First-principles data

AgMg2InS4 (No. 31)
functional: HSE
theoretical least direct gap: 2.90 eV
theoretical band gap with spin-orbit coupling: 2.89 eV
density: 3.49 g/cm³
energy above competing phases: 7 meV/atom

chalcopyrite MgSnP2
functional: HSE06+D3
net moment: 0.0 μB per atom

Sr2GaTaO6 (I4/m)
functional: r2SCANh
theoretical least direct gap: 5.50 eV
density: 7.12 g/cm³
energy above competing phases: -37 meV/atom

AgCd2GaSe4 (Cm)
functional: r2SCAN+rVV10
energy of formation: -0.6 eV per atom

Ca6SnO8 (Fm-3m), temperature: 300, carriers: electrons, doping: 19
functional: AMSET in r2SCAN with spin-orbit coupling
mobility of electrons at 300 K by AMSET: 103 cm²/(V s)
Seebeck coefficient with 10¹⁹ electrons per cm³ at 300 K by AMSET: -154 μV/K
peak power factor with electrons at 300 K by AMSET: 3.5 μW/(cm K²)

La3NiGa (No. 26)
functional: r²SCAN
net moment: 0.0 μB per atom

Ba3ZnO4 (No. 167)
functional: AMSET (on r2SCAN's bands)
mobility of electrons in the photodiode: 9.7 cm²/(V s)
mobility of holes in the photodiode: 3.9 cm²/(V s)

orthorhombic SmAlO3
functional: PBE0
density: 7.18 g/cm³
energy above competing phases: -23 meV/atom
expt.: density = 7.18 g/cm³ (perovskite)